First-principles data

r2SCAN gives Ag(AsF6)F (space group Imma) an elastic stiffness C11 of 49.3 GPa, an elastic stiffness C12 of 6.0 GPa, an elastic stiffness C13 of 3.5 GPa, an elastic stiffness C22 of 42.1 GPa, an elastic stiffness C23 of 13.5 GPa and an elastic stiffness C33 of 9.0 GPa.

r2SCAN predicts that RbTaV2O8 (space group Pnma) has an elastic stiffness C44 of 11.2 GPa, an elastic stiffness C55 of 24.2 GPa and an elastic stiffness C66 of 8.3 GPa.

r2SCAN+U predicts that NiAu2AlO6 (space group C2/c) has an elastic stiffness C46 of 22.8 GPa.

r2SCAN gives CdZnS2 (space group Cm) an elastic stiffness C11 of 115 GPa, an elastic stiffness C12 of 40.0 GPa, an elastic stiffness C13 of 51.6 GPa, an elastic stiffness C22 of 106 GPa, an elastic stiffness C23 of 54.8 GPa and an elastic stiffness C33 of 104 GPa.

r2SCAN+U predicts that Ba5Cr3O12F (space group P63) has an elastic stiffness C11 of 97.9 GPa, an elastic stiffness C12 of 47.6 GPa, an elastic stiffness C13 of 43.6 GPa, an elastic stiffness C33 of 113 GPa and an elastic stiffness C44 of 25.5 GPa.

r2SCAN gives Y2NiRu3 (space group R-3m) an elastic stiffness C11 of 253 GPa, an elastic stiffness C12 of 170 GPa, an elastic stiffness C13 of 104 GPa, an elastic stiffness C33 of 246 GPa, an elastic stiffness C44 of 51.9 GPa and an elastic stiffness C14 of 8.5 GPa.

r2SCAN predicts that Zn2(PO4)F (space group C2/c) has an elastic stiffness C44 of 56.8 GPa, an elastic stiffness C55 of 43.2 GPa, an elastic stiffness C66 of 45.6 GPa, an elastic stiffness C15 of -4.0 GPa, an elastic stiffness C25 of -20.6 GPa and an elastic stiffness C35 of 0.0 GPa.

r2SCAN gives Hf4CoGa3 (space group Pmm2) an elastic stiffness C11 of 157 GPa, an elastic stiffness C12 of 137 GPa, an elastic stiffness C13 of 83.9 GPa, an elastic stiffness C22 of 189 GPa, an elastic stiffness C23 of 71.5 GPa and an elastic stiffness C33 of 269 GPa.

r2SCAN gives Hf3Al3N (space group Fd-3m) an elastic stiffness C11 of 294 GPa, an elastic stiffness C12 of 82.6 GPa and an elastic stiffness C44 of 97.3 GPa.

r2SCAN+U predicts that Ag5Fe2F12 (space group C2/m) has an elastic stiffness C44 of 7.3 GPa, an elastic stiffness C55 of 9.1 GPa, an elastic stiffness C66 of 14.7 GPa, an elastic stiffness C15 of 9.9 GPa, an elastic stiffness C25 of 3.6 GPa and an elastic stiffness C35 of -2.9 GPa.

r2SCAN+U+rVV10 gives CdFe2Br8 (space group C2/m) an elastic stiffness C44 of 4.5 GPa, an elastic stiffness C55 of 6.7 GPa, an elastic stiffness C66 of 6.0 GPa, an elastic stiffness C15 of -2.2 GPa, an elastic stiffness C25 of 0.1 GPa and an elastic stiffness C35 of 0.5 GPa.

r2SCAN predicts that ZrTi2O6 (space group P1) has an elastic stiffness C45 of -2.1 GPa, an elastic stiffness C46 of 14.4 GPa and an elastic stiffness C56 of 5.1 GPa.

r2SCAN predicts that AgAuTeS3 (space group P21/m) has an elastic stiffness C44 of 18.4 GPa, an elastic stiffness C55 of 12.3 GPa, an elastic stiffness C66 of 24.0 GPa, an elastic stiffness C15 of 4.2 GPa, an elastic stiffness C25 of 3.5 GPa and an elastic stiffness C35 of 12.3 GPa.

r2SCAN predicts that TiTaMn (space group I4mm) has an elastic stiffness C11 of 370 GPa, an elastic stiffness C12 of 92.0 GPa, an elastic stiffness C13 of 117 GPa, an elastic stiffness C33 of 310 GPa, an elastic stiffness C44 of 75.1 GPa and an elastic stiffness C66 of 43.4 GPa.

r2SCAN predicts that LiMg2Ga (space group Fm-3m) has an elastic stiffness C11 of 68.1 GPa, an elastic stiffness C12 of 33.8 GPa and an elastic stiffness C44 of 44.8 GPa.

r2SCAN predicts that YCu6O8Cl (space group Fm-3m) has an elastic stiffness C11 of 220 GPa, an elastic stiffness C12 of 126 GPa and an elastic stiffness C44 of 60.7 GPa.